Calculated properties

Calculations on orthorhombic PtMgO$_{3}$ (space group #63) with PBEsol yield a softest optical mode frequency at q = 0 (negative if unstable) of 87.90 1/cm, a relative permittivity ε$_{r}$ (electronic contribution, averaged over directions) of 7.160 and a long-wavelength index of refraction (isotropic average) of 2.676.
With LDA, we obtain for wurtzite zinc(II) sulfide (+1.2% uniaxial strain parallel to [11$\bar{2}$0]) a strain energy of 0.818 meV/atom and a stress along the uniaxial loading direction (positive for tension) of 1.141 GPa.
With r2SCAN, we obtain for monoclinic ScGaRb$_{2}$O$_{4}$ (space group #10) (in the K$_{2}$GaScO$_{4}$ lattice) a softest optical mode frequency at q = 0 (negative if unstable) of 107.0 1/cm, a relative permittivity ε$_{r}$ (electronic contribution, averaged over directions) of 3.809 and a long-wavelength index of refraction (isotropic average) of 1.952.
With HLE17, we obtain for tetragonal AlGa$_{2}$In$_{2}$P$_{5}$ (space group #119) a harmonic mean of the directional hole effective masses of 0.272 m₀.